DFT results

HSE06+D3(BJ) run on O vacancy near the interface of an amorphous HfO2 layer on a WS2 monolayer, 6.1 Å from interface 2 in a-HfO2, coordinated by 3 Hf (remark: one site in one model; this method missed its lab check) finished: A_iso(177Hf) of the atom with the highest spin population, q = +1 = 658.1 MHz
DFT-HSE06 run on V_O near the HfO2/GaN(0001) interface, HfO2/GaN interface #2 (N-polar, (000-1)), 1.5 Å on the amorphous HfO2 side, bonded to 3 Hf (remark: one site in one model; this method missed its lab check) finished: A_iso(177Hf) of the atom with the highest spin population, q = +1 = 124.5 MHz
DFT-HSE06 run on regular Hf atom (as a self-trapping site) near the interface of HfO2/SiO2 on Si0.75Ge0.25(001) strained to Si, 0.7 Å into the amorphous SiO2 from interface 2, the first interface of SiO2 with HfO2, at a site bonded to 5 O (remark: one site in one model; this method missed its lab check) finished: A_iso(177Hf) of the atom with the highest spin population, q = -1 = 905.0 MHz